Simulation summary

Q: What does r2SCAN meta-GGA give for a Zn atom (bonded to 4 O; 3.33 Å from the defect) at an O vacancy (charge +2; the missing O was bonded to 1 Ga and 2 Zn; nearest metals Zn at 1.9 Å, Zn at 2.0 Å, Ga at 2.2 Å, Zn at 3.3 Å and Ga at 3.5 Å) in amorphous InGaZnO4 of low density (5.24 g/cm³) (remark: not checked against measurements; a learned potential made the glass; without the cell's charged background, about 0.2 eV higher per unit of positive charge; with the core hole its sign may differ)?
A: The initial-state Zn 1s binding-energy shift (relative to its element's mean in the defect-free film) is 0.24 eV and the initial-state Zn 1s binding-energy shift (relative to the same atom without the defect) is 0.54 eV.

Task: estimate the r2SCAN meta-GGA result for a Zn atom (bonded to 4 O; 3.14 Å from the defect) at an O vacancy (charge +2; the missing O was bonded to 1 In, 1 Ga and 2 Zn; nearest metals Zn at 1.7 Å, Zn at 2.1 Å, Ga at 2.3 Å, In at 2.7 Å and Zn at 3.1 Å) in a-In–Ga–Zn–O with cation ratio In:Ga:Zn = 1:1:4 (remark: not checked against measurements; a learned potential made the glass; without the cell's charged background, about 0.2 eV higher per unit of positive charge; with the core hole its sign may differ).
Answer: initial-state Zn 1s binding-energy shift (relative to its element's mean in the defect-free film) -0.10 eV and initial-state Zn 1s binding-energy shift (relative to the same atom without the defect) 0.26 eV

Task: estimate the r2SCAN meta-GGA result for a Zn atom (bonded to 5 O; 2.76 Å from the defect) at interstitial H (charge +1; as a hydroxyl; nearest metals Ga at 2.4 Å, In at 2.5 Å, Zn at 2.8 Å, Ga at 2.9 Å and In at 3.4 Å) in a-In–Ga–Zn–O with cation ratio In:Ga:Zn = 2:2:1 (remark: not checked against measurements; a learned potential made the glass; without the cell's charged background, about 0.2 eV higher per unit of positive charge; with the core hole its sign may differ).
Answer: initial-state Zn 1s binding-energy shift (relative to its element's mean in the defect-free film) 0.11 eV and initial-state Zn 1s binding-energy shift (relative to the same atom without the defect) 0.49 eV

Task: estimate the r2SCAN meta-GGA result for a Zn atom (bonded to 5 O; to 4 O without the defect; 3.53 Å from the defect) at interstitial H (charge -1; as a hydroxyl; nearest metals In at 2.4 Å, In at 2.5 Å, Ga at 2.6 Å, Zn at 2.7 Å and Zn at 2.8 Å) in a-In–Ga–Zn–O with cation ratio In:Ga:Zn = 3:1:2 (remark: not checked against measurements; a learned potential made the glass; metals trap two of the electrons, and in HSE06 such forms are almost never as stable as charge +1; without the cell's charged background, about 0.2 eV higher per unit of positive charge; with the core hole its sign may differ).
Answer: initial-state Zn 1s binding-energy shift (relative to its element's mean in the defect-free film) 0.04 eV and initial-state Zn 1s binding-energy shift (relative to the same atom without the defect) -0.16 eV

Task: estimate the r2SCAN meta-GGA result for a Zn atom (bonded to 3 O and 1 H; to 4 O without the defect; 1.65 Å from the defect) at an O vacancy holding two H (charge 0; as two H on metals; the missing O was bonded to 1 In and 3 Zn; nearest metals Zn at 2.1 Å, Zn at 2.1 Å, Zn at 2.3 Å, In at 2.3 Å and Zn at 3.2 Å) in amorphous In-Zn-O with In:Zn = 1:3 (remark: not checked against measurements; a learned potential made the glass; with the core hole its sign may differ).
Answer: initial-state Zn 1s binding-energy shift (relative to its element's mean in the defect-free film) 0.27 eV and initial-state Zn 1s binding-energy shift (relative to the same atom without the defect) 0.42 eV

Task: estimate the r2SCAN meta-GGA result for a Zn atom (bonded to 4 O; 3.80 Å from the defect) at an O vacancy (charge 0; the missing O was bonded to 2 Ga and 1 Zn; nearest metals Ga at 1.5 Å, Ga at 1.6 Å, Zn at 2.1 Å, Zn at 3.4 Å and Ga at 3.5 Å) in a-In–Ga–Zn–O with cation ratio In:Ga:Zn = 1:2:1 (remark: not checked against measurements; a learned potential made the glass; with the core hole its sign may differ).
Answer: initial-state Zn 1s binding-energy shift (relative to its element's mean in the defect-free film) -0.07 eV and initial-state Zn 1s binding-energy shift (relative to the same atom without the defect) 0.00 eV

Task: estimate the r2SCAN meta-GGA result for a Zn atom (bonded to 4 O; to 5 O without the defect; 3.23 Å from the defect) at interstitial H (charge -1; as a hydroxyl; nearest metals Zn at 2.4 Å, Zn at 2.5 Å, Zn at 2.5 Å, Zn at 2.5 Å and Zn at 2.6 Å) in amorphous In-Zn-O with In:Zn = 1:5 (remark: not checked against measurements; a learned potential made the glass; it may ionize in a larger cell; metals trap two of the electrons, and in HSE06 such forms are almost never as stable as charge +1; without the cell's charged background, about 0.2 eV higher per unit of positive charge; with the core hole its sign may differ).
Answer: initial-state Zn 1s binding-energy shift (relative to its element's mean in the defect-free film) -0.29 eV and initial-state Zn 1s binding-energy shift (relative to the same atom without the defect) 0.21 eV

Task: estimate the r2SCAN meta-GGA result for a Zn atom (neighbours O at 1.90, 1.97, 2.03 and 2.07 Å; nearest metal In at 3.02 Å) in a-In–Ga–Zn–O with cation ratio In:Ga:Zn = 2:1:2 (pristine, quenched model 4) (remark: not checked against measurements; a learned potential made the glass).
Answer: initial-state Zn 1s binding-energy shift (relative to its element's mean in the defect-free film) 0.01 eV

Q: What does r2SCAN meta-GGA give for a Zn atom (bonded to 5 O; 3.12 Å from the defect) at an O vacancy (charge +2; the missing O was bonded to 2 In and 2 Ga; nearest metals In at 2.2 Å, In at 2.5 Å, Ga at 2.5 Å, Ga at 2.6 Å and In at 3.0 Å) in a-In–Ga–Zn–O with cation ratio In:Ga:Zn = 2:1:1 (remark: not checked against measurements; a learned potential made the glass; includes a lasting rearrangement of the glass; without the cell's charged background, about 0.2 eV higher per unit of positive charge; with the core hole its sign may differ)?
A: The initial-state Zn 1s binding-energy shift (relative to its element's mean in the defect-free film) is 0.03 eV and the initial-state Zn 1s binding-energy shift (relative to the same atom without the defect) is 0.00 eV.

Q: What does r2SCAN meta-GGA give for a Zn atom (bonded to 4 O; 3.46 Å from the defect) at an O vacancy holding two H (charge +2; as one H on metal and a hydroxyl; the missing O was bonded to 1 Ga and 3 Zn; nearest metals Ga at 1.7 Å, Zn at 2.0 Å, Zn at 2.1 Å, Zn at 2.4 Å and Ga at 3.3 Å) in a-In–Ga–Zn–O with cation ratio In:Ga:Zn = 1:3:6 (remark: not checked against measurements; a learned potential made the glass; includes a lasting rearrangement of the glass; without the cell's charged background, about 0.2 eV higher per unit of positive charge; with the core hole its sign may differ)?
A: The initial-state Zn 1s binding-energy shift (relative to its element's mean in the defect-free film) is 0.06 eV and the initial-state Zn 1s binding-energy shift (relative to the same atom without the defect) is 0.58 eV.

Task: estimate the r2SCAN meta-GGA result for a Zn atom (bonded to 4 O and 1 H; to 4 O without the defect; 1.91 Å from the defect) at an O vacancy holding two H (charge 0; as two H on metals; the missing O was bonded to 2 In and 1 Zn; nearest metals Zn at 1.9 Å, In at 2.0 Å, In at 2.1 Å, In at 3.1 Å and In at 3.4 Å) in amorphous In-Zn-O with In:Zn = 1:1 (remark: not checked against measurements; a learned potential made the glass; includes a lasting rearrangement of the glass; with the core hole its sign may differ).
Answer: initial-state Zn 1s binding-energy shift (relative to its element's mean in the defect-free film) -0.14 eV and initial-state Zn 1s binding-energy shift (relative to the same atom without the defect) 0.00 eV

Task: estimate the r2SCAN meta-GGA result for a Zn atom (bonded to 5 O; to 6 O without the defect; 2.47 Å from the defect) at interstitial H (charge +1; as a hydroxyl; nearest metals Ga at 2.4 Å, In at 2.4 Å, Zn at 2.5 Å, Ga at 2.6 Å and Ga at 2.9 Å) in a-In–Ga–Zn–O with cation ratio In:Ga:Zn = 2:3:1 (remark: not checked against measurements; a learned potential made the glass; without the cell's charged background, about 0.2 eV higher per unit of positive charge; with the core hole its sign may differ).
Answer: initial-state Zn 1s binding-energy shift (relative to its element's mean in the defect-free film) -0.32 eV and initial-state Zn 1s binding-energy shift (relative to the same atom without the defect) 0.56 eV

Q: What does r2SCAN meta-GGA give for a Zn atom (bonded to 4 O; 3.53 Å from the defect) at an O vacancy holding one H (charge -1; as H on metal; the missing O was bonded to 1 In, 1 Ga and 1 Zn; nearest metals Ga at 1.8 Å, Zn at 2.1 Å, In at 2.7 Å, In at 3.0 Å and Zn at 3.0 Å) in a-In–Ga–Zn–O with cation ratio In:Ga:Zn = 5:1:6 (remark: not checked against measurements; a learned potential made the glass; it may ionize in a larger cell; metals trap two of the electrons, and in HSE06 such forms are almost never as stable as charge +1; includes a lasting rearrangement of the glass; without the cell's charged background, about 0.2 eV higher per unit of positive charge; with the core hole its sign may differ)?
A: The initial-state Zn 1s binding-energy shift (relative to its element's mean in the defect-free film) is 0.27 eV and the initial-state Zn 1s binding-energy shift (relative to the same atom without the defect) is 0.14 eV.

Task: estimate the r2SCAN meta-GGA result for a Zn atom (bonded to 4 O; 2.48 Å from the defect) at interstitial H (charge -1; as a hydroxyl; nearest metals Ga at 2.3 Å, Zn at 2.4 Å, Zn at 2.5 Å, Zn at 2.5 Å and In at 3.1 Å) in a-In–Ga–Zn–O with cation ratio In:Ga:Zn = 1:1:2 (remark: not checked against measurements; a learned potential made the glass; it may ionize in a larger cell; metals trap two of the electrons, and in HSE06 such forms are almost never as stable as charge +1; without the cell's charged background, about 0.2 eV higher per unit of positive charge; with the core hole its sign may differ).
Answer: initial-state Zn 1s binding-energy shift (relative to its element's mean in the defect-free film) 0.02 eV and initial-state Zn 1s binding-energy shift (relative to the same atom without the defect) 0.55 eV

Q: What does r2SCAN meta-GGA give for a Zn atom (bonded to 3 O; 3.43 Å from the defect) at interstitial H (charge -1; as H on metal; nearest metals Zn at 1.7 Å, Zn at 1.8 Å, Zn at 2.6 Å, Zn at 3.3 Å and Zn at 3.3 Å) in amorphous Ga-Zn-O with Ga:Zn = 1:5 (remark: not checked against measurements; a learned potential made the glass; usually not the lowest form at this charge; without the cell's charged background, about 0.2 eV higher per unit of positive charge; with the core hole its sign may differ)?
A: The initial-state Zn 1s binding-energy shift (relative to its element's mean in the defect-free film) is 0.74 eV and the initial-state Zn 1s binding-energy shift (relative to the same atom without the defect) is 0.09 eV.

Task: estimate the r2SCAN meta-GGA result for a Zn atom (bonded to 4 O; 2.36 Å from the defect) at an O vacancy holding one H (charge -1; as H on metal; the missing O was bonded to 2 In, 1 Ga and 1 Zn; nearest metals Ga at 2.1 Å, In at 2.1 Å, Zn at 2.4 Å, In at 2.5 Å and In at 3.6 Å) in a-In–Ga–Zn–O with cation ratio In:Ga:Zn = 3:2:1 (remark: not checked against measurements; a learned potential made the glass; metals trap two of the electrons, and in HSE06 such forms are almost never as stable as charge +1; includes a lasting rearrangement of the glass; without the cell's charged background, about 0.2 eV higher per unit of positive charge; with the core hole its sign may differ).
Answer: initial-state Zn 1s binding-energy shift (relative to its element's mean in the defect-free film) 0.38 eV and initial-state Zn 1s binding-energy shift (relative to the same atom without the defect) 0.13 eV